DFT results

Compound  Symmetry  System  Theory  Remark  Result
gas-phase ion-pair formation e⁻ + SnCl2(py) → SnCl2⁻ + pyridine⁺ + e⁻  -  py: pyridine  B2GP-PLYP-D3(BJ)//ωB97X-D3(BJ)  not checked against measurements  thermochemical reaction threshold ΔE(0 K) 8.64 eV
electron-impact fragmentation of RuHCl₂ gas into the cation RuHCl⁺ and the atomic anion Cl⁻  -  -  CCSD(T)//ωB97X-D3(BJ)  not checked against measurements  thermochemical reaction threshold ΔE(0 K) 8.79 eV
Mo(NH)(OH)Cl* dissociation to Mo(NH)(OH)* and Cl* on the Mo/N termination of β-Mo₂N(001)  -  -  harmonic transition-state theory on optB88-vdW//rev-vdW-DF2  the same calculation in rev-vdW-DF2 missed its lab check on barriers  base-10 logarithm of the forward reaction rate constant in s⁻¹ at 200 °C 11.6; base-10 logarithm of the forward reaction rate constant in s⁻¹ at 300 °C 11.8; base-10 logarithm of the forward reaction rate constant in s⁻¹ at 400 °C 11.9; log10 of the reverse rate coefficient in s⁻¹ per surface site at 300 °C, for unit coverages of the reacting species 9.4
Si–O bond cleavage in the silicon cluster model SiH₂(SiH₃)-OH by HF in aqueous solution  -  microsolvated by 3 extra waters, 1 mol/L etchant, associative route  LC-ωPBE-D3(BJ)/SMD//B3LYP-D4  this method missed its lab check  complexation free energy at 25 °C (reactant complex minus separated reactants) 20.1 kJ/mol; ΔG for forming the first intermediate, an adduct, from the separate reactants at 25 °C 56.9 kJ/mol; ΔG of the second intermediate vs. separated reactants (adduct, 25 °C) 11.6 kJ/mol; relative Gibbs energy of the post-reaction complex (25 °C, separated reactants as zero) 12.7 kJ/mol
the gas-phase dissociative electron attachment e⁻ + Si(O)H → SiO⁻ + H  -  -  B2GP-PLYP-D3(BJ)//ωB97X-D3(BJ)  not checked against measurements  thermochemical reaction threshold ΔE(0 K) 0.85 eV
a-In–Ga–Zn–O with cation ratio In:Ga:Zn = 1:4:1  -  Ga atom (bonded to 5 O; 3.55 Å from the defect) at interstitial H (charge -1; as H on metal; nearest metals Ga at 1.6 Å, Ga at 1.7 Å, Ga at 2.9 Å, Ga at 3.1 Å and Ga at 3.2 Å)  HSE06 on r²SCAN geometries  such values missed their lab check; a learned potential made the glass; usually not the lowest form at this charge; the sign means little, as η is near 1  ⁷¹Ga quadrupolar coupling constant C_Q -8.8 MHz
hydroxylated α-Al2O3(0001), with 15.3 bridging OH per nm²  -  surface O atom (bonded to H and 2 Al, and to Al of the adsorbate; donating 2 H bonds to O; 0.1 Å above the adsorbate-free surface's top heavy atom) beside intact adsorbed AlMe2Cl, coverage 0.73 per nm²  r²SCAN ΔSCF on r²SCAN+rVV10 geometries  its lab check passed, but had no case like this  O 1s core-electron binding energy (CEBE) from the adsorbate-free substrate's vacuum level on a scale anchored to one measured line 536.47 eV; oxygen 1s core-electron binding energy shift (ΔCEBE) from the same level in the substrate 2.23 eV; O 1s core-level shift excluding final-state screening, relative to the same line of the substrate 1.74 eV; core-hole screening contribution to the O 1s BE shift relative to the substrate signal 0.49 eV
lone Mo adatom on an Pb-doped Mo(110) surface (1/4 of top-layer sites substituted)  -  -  r²SCAN+rVV10  the added element's arrangement is assumed  dTS(ad–Mo), shortest, lowest-barrier hop 2.17 angstrom; height above the topmost atom of the clean surface at the saddle point of the lowest-barrier hop 1.21 angstrom; net Bader charge at the saddle point of the lowest-energy hopping path 0.18 e; abs(μ_spin) on the adatom (Hirshfeld, easiest-hop saddle) 1.79 Bohr magnetons
transition state of the gas-phase reaction Hf(N(CH3)2)3Cp + cyclo[NHSiH2NHSiH2] → Hf(cyclo[NSiH2NHSiH2])(N(CH3)2)3 + CpH  -  singlet path; second reactant: a molecular model of a silazane ring of two Si; surface modeled: silicon nitride  ωB97X-D3(BJ)  -  interatomic distance R(H-C) of the incipient bond 1.35 angstrom; Mayer bond order of the incipient H···C bond 0.57
O vacancy near the interface of HfO₂ on SiO₂ on Si(110)  -  in a-HfO₂, 2.9 Å from interface 2, the first SiO₂–HfO₂ interface, 4-fold Hf-coordinated site  TASK  one site in one model; one charge is only metastable; the defect moves or rebonds away from this site; a nearby site is lower; a lower state of another sort isn't counted; a lower structure may be missing; the same calculation in HSE06 missed its lab check  Et − Ev (+2/+1), Si 2.92 eV
a-In-Ga-O (cation ratio In:Ga = 2:1)  -  O atom (neighbours Ga at 1.79 Å (which has 4 O), Ga at 1.80 Å (4 O); 2.17 Å from the defect) at an O vacancy holding one H (charge +1; as H on metal; the missing O was bonded to 2 In and 1 Ga; nearest metals In at 1.9 Å, In at 2.1 Å, Ga at 2.6 Å, Ga at 3.1 Å and Ga at 3.3 Å)  DFT (r2SCAN)  not checked against measurements; a learned potential made the glass; without the cell's charged background, about 0.2 eV higher per unit of positive charge; with the core hole its sign may differ  initial-state O 1s core-level shift (CLS) from the mean O binding energy in the defect-free film -0.80 eV; O 1s BE shift (initial state only, same atom, defective minus pristine) -0.93 eV
Hf-doped β-Ga₂O₃ (C2/m, 2.5% of Ga sites substituted, 9.5×10²⁰ cm⁻³)  -  charge-neutral periodic doping, site bonded to 6 oxygen atoms, cell fixed to the undoped r2SCAN lattice, no spin-orbit interaction  TASK on r²SCAN geometries  not checked against measurements  band velocity renormalization v/v_undoped at the Fermi surface (corrected for Brillouin-zone folding) 0.99; fraction of spectral weight remaining in the unfolded band at the Fermi surface (FS) 98 %; fraction of the band's weight on hafnium at the Fermi surface 0.8 %; site-projected band weight at the Fermi surface (replaced atom, before doping) 1.3 %
hydroxylated rutile SnO2(110), with 4.7 terminal OH and 4.7 bridging OH per nm², after replacing 7.0 OH per nm² by Cl  -  1.29 nm² cell  r²SCAN+rVV10  sensitive to the slab's thickness  mean Bader charge of added Cl bonded to 1 Sn -0.58 e; d_Cl-Sn (avg.), added Cl bound to 1 Sn 2.359 angstrom
GaN  -  Ir_Ga, spin magnetic moments of 1 and 2 μB in charge states +1 and 0, respectively  hybrid DFT (HSE06)  such values missed their lab check  luminescence band width at 0 K for capture of an electron by the defect with charge +1 0.41 eV; 0 K emission peak width (FWHM) for capture of a VBM hole by the 0 charge state 0.40 eV
Li-Ta co-doped wurtzite AlN with 4.17% Li and 4.17% Ta on the cation sites  -  unstressed single-domain crystal, disorder represented by a single Al₄₄Li₂Ta₂N₄₈ quasirandom cell  r²SCAN+rVV10  -  clamped-ion term e33^(0) -0.45 C/m²; ionic contribution to the piezoelectric coefficient e33 2.21 C/m²; clamped-ion elastic stiffness C33 453 GPa
orthorhombic GeSe  -  Coᵢ  r²SCAN+rVV10  this charge state isn't settled  nearest-neighbour Co–Ge distance, charge state +2 2.27 angstrom; nearest-neighbour Co–Ge distance, charge state +1 2.29 angstrom; nearest-neighbour Co–Ge distance, charge state 0 2.31 angstrom; nearest-neighbour Co–Ge distance, charge state -1 2.26 angstrom
[Mn(NO₃)(H₂O)₅]⁺ in aqueous solution  -  octahedral, sextet, ligand bound by 1 O; ligand, in any protonation state: nitrate  ωB97M-V/SMD//B3LYP-D4 with 12 explicit outer waters  -  total outer-water charge (IAO) 0.37 e
SiO₂/Si(001) (model 4)  -  Si dangling bond (backed by three Si, a centre of the Pb family) near the interface, 1.3 Å into the Si from interface 1, total charge 0, reaction: Si• + H2 → Si-H + H  HISS  one path at one site in one model; the released atom ends up bonded, not free; the same calculation in HSE06 missed its lab check  forward reaction barrier 0.76 eV; energy of the transition state relative to the final state 0.52 eV; EFS − EIS 0.24 eV
formation of HfCl(OH)₃ and Hf(OH)₄ from HCl and Hf(OH)₃(OHf(OH)₃) in an aqueous medium  -  1 molar in pure water, molecules treated as undissociated, explicit solvent omitted  ωB97M-V/SMD//B3LYP-D4  checked against only a few measurements  free energy of reaction ΔGr (T = 25 °C) -36.9 kJ/mol; electronic reaction energy ΔE -23.2 kJ/mol
AlCl₃F(ads) → AlCl₃(ads) + F(ads) on Al-terminated Al₃Ti(110)  -  -  harmonic transition-state theory on rev-vdW-DF2  this method missed its lab check on barriers  base-10 logarithm of the forward reaction rate constant in s⁻¹ at 200 °C 10.3; base-10 logarithm of the forward reaction rate constant in s⁻¹ at 300 °C 10.8; base-10 logarithm of the forward reaction rate constant in s⁻¹ at 400 °C 11.1; log10 of the reverse rate coefficient in s⁻¹ per surface site at 300 °C, for unit coverages of the reacting species 9.9
the gas-phase abstraction Rh(Me-amd)(CO)2 + H → Rh(CH3NC(CH2)NCH3)(CO)2 + H2  -  Me-amd: N,N'-dimethylacetamidinate  r²SCAN-D4//ωB97X-D3(BJ)  the same calculation in ωB97M-V missed its lab check on transition metals' reaction enthalpies  ΔH_rxn at 298 K -51.0 kJ/mol
gaseous AsO(OH)2  -  name: dihydroxooxoarsenic  PBE0-D3(BJ)//ωB97X-D3(BJ)  not checked against measurements  IE_v 10.36 eV; adiabatic ionization energy 9.10 eV; vertical EA 2.48 eV; electron affinity E(optimized neutral) − E(optimized anion) 3.18 eV; anion vertical electron detachment energy (VEDE) 3.49 eV
an O vacancy near the interface of orthorhombic Hf0.5Zr0.5O2(100) on amorphous SiO2  -  4.4 Å into the amorphous SiO2 from interface 1, at a site bonded to 2 Si  TASK  one site in one model; not converged with the cell's size; the same calculation in HSE06 missed its lab check  effective U for charge state +1 0.16 eV
bare W(110) slab  -  inhibitor layer of thiophene (bound by thiophene → C4H4S*), supercell area of 1.48 nm²  RPBE//r²SCAN+rVV10  r2SCAN+rVV10 missed its lab check on layers' densities and losses  differential reaction energy per molecule between coverages of 0 and 0.7 nm⁻² -2.60 eV; differential reaction energy per molecule between coverages of 0.7 and 1.3 nm⁻² -2.37 eV; differential reaction energy per molecule between coverages of 1.3 and 2 nm⁻² -2.48 eV; differential reaction energy per molecule between coverages of 2 and 2.7 nm⁻² -1.12 eV; differential reaction energy per molecule between coverages of 2.7 and 3.4 nm⁻² 0.89 eV
(112̄0)-plane 180° domain wall of wz-Al₀.₉₁₇In₀.₀₈₃N  -  armchair-type inversion domain boundary, one disorder realization with 240 sites  PBEsol on r²SCAN+rVV10 geometries  not checked against measurements  γDW 285 mJ/m²; average Peierls-type barrier for one-step motion of a flat domain wall 288 mJ/m²
bare NiAl(110)  -  surface Al atom (bonded to 6 Ni and 2 Al, and to N of the adsorbate; 0.4 Å above the adsorbate-free surface's top heavy atom) beside intact adsorbed Sn(NMe2)4, coverage 1.08 per nm²  PBEsol ΔSCF on r²SCAN+rVV10 geometries  its lab check passed, but had no case like this; partly dissociated, with a bond stretched by over 18%; its calibration, in a metal, may not carry over  Al 2p3/2 core-electron binding energy (CEBE) from EF on a scale anchored to one measured line 72.69 eV
Ga DB backed by three N atoms near the interface of SiO₂ with the polar faces of Al₀.₂₅Ga₀.₇₅N  -  0.6 Å into the Al0.25Ga0.75N from interface 1, the metal face, (0001), of Al0.25Ga0.75N against SiO2, total charge 0, reaction: Ga• + H2 → Ga-H + H  r²SCAN+rVV10  one path at one site in one model; the H2 is bound to the site; the released atom ends up bonded, not free; not checked against measurements  forward reaction barrier 1.23 eV; energy of the transition state relative to the final state 1.06 eV; EFS − EIS 0.17 eV
SiO₂ (amorphous, 4.1 surface OH per nm²)  -  C atom (in a molecule with no bond to the surface; bonded to 2 H and 2 C; C-C 1.52 Å) of intact adsorbed butanal, adsorption density 0.69 nm⁻²  r²SCAN on r²SCAN+rVV10 geometries  one small patch, and a learned potential made the glass; the surface is metastable, as it has a lower form; at best metastable, as a reacted form is lower  ground-state q_Bader(C) 0.06 e; final-state partial charge on C from Bader analysis, including the charge of the core hole -1.08 e; number of electrons gained by the adsorbate on core-hole formation from Bader analysis, which overestimates the charge transfer 0.06
Si(100)-(2×1) surface with one NH₂ and one H per dimer and all NH₂ groups aligned on one side of the row  -  reaction BuSH → SBu* + H* (by S-H scission, opening one of the surface's Si-Si bonds; BuSH = butanethiol), supercell area of 1.18 nm²  ωB97M-V//r²SCAN+rVV10  r2SCAN+rVV10 missed its lab check on barriers  Ea from the adsorbed state 1.77 eV; ΔE‡ relative to the separated reactants 1.19 eV
Cu2O(100) with 5.6 bridging OH per nm² (a model of copper's native oxide), carrying the product of RuCp2 → C10H9Ru* + H* (by C-H scission, and then H2O leaves to the gas, taking the surface's OH with it)  -  H2 adsorbed, supercell area of 1.43 nm²  transition-state theory on r²SCAN+rVV10  not checked against measurements; the precursor's own reaction is doubtful  base-10 logarithm of the Arrhenius A factor for non-dissociative desorption in s⁻¹ at 250 °C 12.6; log10 of the molecular desorption rate constant in s⁻¹ at 150 °C 12.8; log10 of the molecular desorption rate constant in s⁻¹ at 250 °C 12.7; log10 of the molecular desorption rate constant in s⁻¹ at 350 °C 12.7; log10 of the molecular desorption rate constant in s⁻¹ at 450 °C 12.7
Co  Fm3̄m, no. 225  freestanding 1.8-nm-thick (111)-oriented thin film, conduction along [101̄] at 300 K, 9 atomic planes thick  RPBE on rescaled PBEsol geometries  not checked against measurements; a lower magnetic state may have been missed  ballistic conductance per width G/W at -0.2 eV relative to the Fermi level 27.7 G₀/nm; ballistic conductance per width G/W at -0.1 eV relative to the Fermi level 27.5 G₀/nm; ballistic conductance per width G/W at +0.1 eV relative to the Fermi level 30.3 G₀/nm; ballistic conductance per width G/W at +0.2 eV relative to the Fermi level 31.5 G₀/nm
fluorinated m-HfO₂(1̄11) with 18.3 F/nm²  -  ligand transfer F* + BCl3 → Cl* + BFCl2, which hands Cl to a top Hf atom (originally bonded to 5 F and 3 O), cell area 1.31 nm²  r²SCAN+rVV10  the starting site has a lower form; the surface is metastable, as it has a lower form  Bader charge on the reacting F atom in the transition state -0.85 e; Bader charge on the reacting B atom in the transition state 2.20 e; Bader charge on the reacting Cl atom in the transition state -0.56 e